Calculated properties

When gaseous Ga(NHMe)⁺ (doublet, cation of: (methylamido)gallium) is calculated with ωB97X-D3(BJ), the zero-point vibrational energy (ZPVE) is 1.389 eV, the lowest normal-mode frequency (harmonic) is 121 cm^-1 and the max. harmonic vib. freq. is 3476 cm^-1.
When the (112)[1-10] symmetric tilt GB of C11b MoSi2 with an interstitial O solute (energetically preferred interstitial position, 0.82 nm² of boundary area per solute atom) is calculated with r2SCAN (remark: not checked against measurements), the ΔE_seg (bulk interstitial reference in MoSi2, negative = segregation favored) is -1.89 eV.
We ran binary-encounter-Bethe (BEB) theory on Hartree-Fock orbitals with an ωB97M-V threshold on gaseous InCl3(CO) (name: carbonyltrichloroindium) (remark: not checked against measurements) and found that its maximum of the total ionization cross section σ_ion(E) for electron collisions is 15.1 Å² and its electron energy at the ionization cross section maximum is 77 eV.
We ran CCSD(T)//ωB97X-D3(BJ) on gaseous Cp (name: cyclopentadienyl radical) (remark: not checked against measurements) and found that its vertical ionization energy is 8.53 eV, its vertical electron affinity is 1.63 eV and its vertical electron detachment energy of the anion is 2.00 eV.